| Formula | Symmetry | Case | Functional | Remark | Result |
|---|---|---|---|---|---|
| germanium (100) surface in the 2×1 reconstruction with one hydrogen atom at each end of every dimer | - | etch step (*Ge)2(*GeH)GeF + HCl(g) → (*Ge)2GeClF + *GeH2 (HCl breaking the Ge-Ge dimer bond), 1.28 nm² cell | r²SCAN+rVV10 | its k-points omit Γ, so the gap may be too wide | pre-reaction highest occupied energy level of the slab with respect to vacuum -5.22 eV; energy of the lowest unoccupied state of the initial slab, referenced to vacuum -3.83 eV |
| a-InZnO (In:Zn = 1:2) | - | In atom (neighbours O at 2.07, 2.07, 2.09 and 2.14 Å; nearest metal Zn at 3.12 Å; 2.29 Å from the defect) at an O vacancy (charge +1; the missing O was bonded to 2 In and 1 Zn; nearest metals Zn at 1.7 Å, In at 1.8 Å, In at 2.3 Å, In at 3.3 Å and Zn at 3.6 Å) | LAK on r²SCAN geometries | a learned potential made the glass; this form is never the stable one in HSE06 | local s spin magnetization inside the PAW sphere 0.000 electrons; atomic p spin population (PAW sphere) -0.001 electrons; local d spin magnetization in the PAW sphere 0.002 electrons |
| Mo3Sb7 | Im-3m | r2SCAN structure | PBEsol + Boltzmann transport with a constant mean free path | not checked against measurements | orbital magnetoresistance with the field perpendicular to the current (three-axis average, field × mean free path = 100 T nm) 2.9 %; orbital magnetoresistance with the field perpendicular to the current (three-axis average, field × mean free path = 1000 T nm) 61 %; longitudinal orbital MR ratio [ρ(B) − ρ(0)]/ρ(0) at Bℓ = 100 T nm, three-axis mean 1.7 %; longitudinal orbital MR ratio [ρ(B) − ρ(0)]/ρ(0) at Bℓ = 1000 T nm, three-axis mean 25 % |
| SiH4 adsorbed on Mo(110) precovered with 2.9 (CH3)3CN per nm² | - | 1.75 nm² cell | optB88-vdW//rev-vdW-DF2 | the same calculation in rev-vdW-DF2 missed its lab check on clean surfaces; it may split as it lands; an adsorbed state may be short-lived; the clean surface's cell may differ in width | change in adsorption energy relative to the clean surface (positive = weaker binding) 0.16 eV |
| GaN | - | interstitial F adjacent to a Ga vacancy, charge -1, spin 1/2, about C1 symmetry, nucleus: Ga with 4 N at 1.94 to 1.95 Å, 4.69 Å from the atom with the most spin | HSE06 | rough, as it's sensitive to the k-mesh; the isotropic part lacks core polarization | ⁶⁹Ga isotropic hyperfine coupling 9.94 MHz; axial hyperfine coupling constant b of ⁶⁹Ga (with A∥ = a + 2b) 2.06 MHz |
| substitutional chlorine impurity (Cl_O) in an amorphous oxide of In and Ga in the atomic ratio 1:2 | - | at an O site originally bonded to Ga at 1.83 Å, In at 2.06 Å, In at 2.15 Å | DD-PBE0 | a learned potential made the glass; not checked against measurements; one site in one model | reaction energy for filling the oxygen vacancy with ½Cl2 (charge state 0 → +1, Fermi level at the CBM, negative if favorable) -0.61 eV; reaction energy for filling the oxygen vacancy with ½Cl2 (charge state +2 → +1, Fermi level at the CBM, negative if favorable) -1.82 eV |
| the gas-phase protolysis Ga(C2H5)3 + HCOOH → Ga(C2H5)2(HCOO) + C2H6 | - | - | transition-state theory with Eckart tunneling on PW6B95-D3(BJ)//ωB97X-D3(BJ) | the same calculation in ωB97M-V missed its lab check on rates; overstated, as the saddle lies below the reactants | log10 k at 100 °C (high-pressure limit, k in cm³ molecule⁻¹ s⁻¹) -11.8; log10 k at 200 °C (high-pressure limit, k in cm³ molecule⁻¹ s⁻¹) -12.5; log10 k at 300 °C (high-pressure limit, k in cm³ molecule⁻¹ s⁻¹) -12.9; log10 k at 400 °C (high-pressure limit, k in cm³ molecule⁻¹ s⁻¹) -13.2 |
| I + Au system (two neutral atoms in free space) | - | lowest electronic state found, head-on collision, by centre-of-mass energy | scalar-relativistic ωB97M-V | not checked against measurements | distance of closest approach r0 at E = 1000 eV 0.775 Å; distance of closest approach r0 at E = 3000 eV 0.570 Å |
| dissociation of adsorbed SiH3N(CH3)2 into SiH2N(CH3)2* and H* on Si-terminated TaSi2(10-12) | - | - | r²SCAN+rVV10//rev-vdW-DF2 | not checked against measurements | reaction energy for separately adsorbed reactants and products -0.51 eV |
| reaction Co(CO)(g) + e⁻ → Co⁻(g) + CO(g) | - | - | PBE0-D3(BJ)//ωB97X-D3(BJ) | not checked against measurements | thermodynamic energy threshold E_thr at 0 K 0.21 eV |
| B substituting for one Al atom at a depth of 4.2 Å in Al/Ru-terminated RuAl(110) | - | - | BEEF-vdW on rescaled rev-vdW-DF2 geometries | the same calculation in rev-vdW-DF2 missed its lab check on pure metals | B-on-Al defect formation energy E_f (chemical potentials: gas-phase BH3 − 3/2 H2 for B, elemental solid for Al) 1.21 eV |
| bare ruthenium(0001) | - | HfCl4 adsorbed on a full inhibitor layer of acetylacetone (enol) (bound by Hacac → C5H7O2* + ½ H2; 2.5 per nm²), less one molecule per cell,, 1.57 nm² cell, gas at 10 Pa | transition-state theory on rev-vdW-DF2//r²SCAN+rVV10 | not checked against measurements; with estimated vibrations | log10 of the equilibrium site occupancy (fraction of sites) by the intact molecule at 250 °C, neglecting reactions -1.7 |